According to r2SCAN with spin–orbit coupling, FeNi2Pd9 (space group P4/mmm) has an orbital contribution to the Fe magnetic moment with spins oriented along the c axis of 0.054 μB, an orbital contribution to the Ni magnetic moment with spins oriented along the c axis of 0.093 μB, a Fe orbital moment for magnetization along the a axis of 0.052 μB and a Ni orbital moment for magnetization along the a axis of 0.092 μB.
According to DFT-r2SCAN, Mg2GaVO6 (space group R3) has a volume of 10 Å^3/atom.
According to DFT-r2SCAN, Eu3Ga2 (space group C2/c) has a theoretical E_g of 0.0 eV.
According to r2SCAN+U shifted to the HSE06 gap, SrV2(P2O7)2 (space group P-1) has an absorption threshold for vertical transitions at α = 1 μm⁻¹ of 3.30 eV, a theoretical excess of the optical onset over the energy gap of 0.05 eV, an absorption threshold for vertical transitions at α = 10 μm⁻¹ of 5.40 eV, an absorption coefficient at 589 nm from direct transitions of 0.00 per μm and an ideal solar cell efficiency η (thickness L = 0.5 μm, direct absorption) of 1.7 %.
At the DFT-r2SCAN level, ScMn4B4 (space group P42/n) shows a magnetic moment at the Sc site of -0.10 μB, a magnetic moment at the Mn site of 1.29 μB and a magnetic moment at the B site of -0.08 μB.
At the r2SCAN+rVV10 level, Hg4I (space group C2/m) shows an unscreened Drude plasma frequency ħω_p of 3.37 eV, a minimum unscreened plasma energy over polarizations of 2.53 eV, a ħω of the lowest plasmon of 7.25 eV, a total solar absorptance of an opaque surface of 56 %, a visible transmittance T_vis at a film thickness of 10 nm of 31 % and an energy width ΔE of the hyperbolic window of 0.00 eV.
At the DFT-r2SCAN level, CaLa5Zn4 (space group P4/mmm) shows a J_s of 0.005 T and a spin polarization at the Fermi level of 1 %.
At the r2SCAN with spin–orbit coupling level, Cs3Tl3CdBr8 (space group R-3m) shows a magnitude of the valence-band spin splitting of 0.00 meV, a spin-splitting coefficient α_VB of 0.00 eV Å, a CB spin splitting of 0.00 meV and a spin-splitting coefficient α for conduction electrons of 0.00 eV Å.
At the r2SCAN shifted to the HSE06 gap level, Cs2RbBiF6 (space group Fm-3m) shows an absorption threshold for vertical transitions at α = 10 μm⁻¹ of 6.30 eV, an absorption coefficient at 589 nm from direct transitions of 0.00 per μm and an ideal solar cell efficiency η (thickness L = 0.5 μm, direct absorption) of 0.0 %.
At the DFT-r2SCAN level, Pd2Cu3Au (space group P4/mmm) shows a N(E_F) including spin-orbit coupling of 0.25 per eV per atom.
At the r2SCAN+rVV10 level, NpBrClF (space group R3m) shows an occupation n_6d per Np atom of 1.1, a centre of gravity of the occupied Np 6d states with respect to the top of the valence band of -4.81 eV, an occupation n_5f per Np atom of 4.2, a centre of gravity of the occupied Np 5f states with respect to the top of the valence band of -0.15 eV, an occupation n_4p per Br atom of 5.3 and a centre of gravity of the occupied Br 4p states with respect to the top of the valence band of -2.84 eV.
According to DFT-r2SCAN, Zr4Ni7Ge6 (space group Im-3m) has an electric field gradient V_zz at Zr of 10.7 ×10²¹ V/m², an asymmetry parameter η of the Zr EFG tensor of 0.00, a magnitude of the Zr quadrupole coupling constant of 45.7 MHz, a highest pure quadrupole resonance frequency of zirconium of 13.7 MHz, an electric field gradient V_zz at Ge of 7.58 ×10²¹ V/m² and an asymmetry parameter η of the Ge EFG tensor of 0.00.